Within r2SCAN, τ-Hf3Ni20B6 is found to have an energy of the lowest plasmon mode of 20.14 eV.
Within r2SCAN, Mg on Al's site next to N on O's site in rhombohedral LaAlO3 (R-3c) (remark: Mg_Al–N_O(+1) is lower with its parts further apart; the host may rearrange around N_O(+2)) is found to have an E_b (positive = bound) for Mg_Al^{-} + N_O^{2+} → (Mg_Al–N_O)^{+} of 0.41 eV.
Within r2SCAN, hexagonal Ba2Au3Sn6 (P-62m, #189) is found to have an absolute value of the nuclear quadrupole coupling constant of gold of 61.6 MHz and a highest zero-field quadrupole resonance frequency of the Au nuclei of 30.9 MHz.
orthorhombic MnNiAu (Cmcm, #63) was studied in r2SCAN, where its electric field gradient (EFG) V_zz at gold nuclei equals 5.96 ×10²¹ V/m², its EFG asymmetry parameter η at the Au site equals 0.86, its absolute value of the nuclear quadrupole coupling constant of gold equals 78.9 MHz and its highest zero-field quadrupole resonance frequency of the Au nuclei equals 44.0 MHz.
Ta2Co2Pd (P4/mbm) was studied in r2SCAN, where its mean-field ordering temperature equals 207 K and its total magnon bandwidth W_mag equals 267 meV.
Hole carriers in trigonal AuAsTeO6 (P-31c, #163) was studied in r²SCAN + SOC (remark: The undoped crystal's own electrons and holes change the coefficient by 10 μV/K or more up to 10²¹ per cm³ at 300 K, up to 10²¹ at 600 K and up to 10²¹ at 900 K, and the second set's often at heavier doping and lower temperature too. Those values, of which some even have their sign reversed, hang on the overlap, and on giving electrons and holes the same relaxation time. r2SCAN can close a real gap), where its Seebeck coefficient at 900 K and a carrier concentration of 1e+18 cm⁻³ equals -3 μV K⁻¹, its Seebeck coefficient at 900 K and a carrier concentration of 1e+19 cm⁻³ equals -2 μV K⁻¹, its Seebeck coefficient at 900 K and a carrier concentration of 1e+20 cm⁻³ equals 3 μV K⁻¹ and its Seebeck coefficient at 900 K and a carrier concentration of 1e+21 cm⁻³ equals 40 μV K⁻¹.
Within r²SCAN + SOC, Sc4Co2Ga5 (P2/m) is found to have a local orbital moment on Co with [−0.53 0 1] as the spin quantisation axis of 0.055 Bohr magnetons and a local orbital moment on Co with [1 0 0.38] as the spin quantisation axis of 0.052 Bohr magnetons.
Within HSE06 + SOC, tetragonal Sr3BN3 (P4/mmm, #123) is found to have an intrinsic S at T = 600 K (DOS scattering model) of -1047 μV K⁻¹.
Within GW (G0W0@r²SCAN), tetragonal Ag2MgSnSe4 (I-4, #82) is found to have a calculated E_g of 1.6 eV.
monoclinic Ba2Mn(PO4)2 (P21/c, #14) (at T = 300 K) was studied in r²SCAN+U, where its Λ_median of heat-carrying phonons equals 7.7 nm and its median lifetime of heat-carrying phonons equals 4.1 ps.
Mg_Ga in orthorhombic BaGaF5 (P212121, #19) (Δμ at the growth limit of lowest defect ΔH_f) was studied in r²SCAN with HSE06 band edges (remark: further charges may be stable), where its defect formation energy at mid-gap equals -0.80 eV.
Lu2Au (Pnma) was studied in r2SCAN, where its electric field gradient (EFG) V_zz at gold nuclei equals 20.8 ×10²¹ V/m², its EFG asymmetry parameter η at the Au site equals 0.88, its absolute value of the nuclear quadrupole coupling constant of gold equals 275 MHz and its highest zero-field quadrupole resonance frequency of the Au nuclei equals 154 MHz.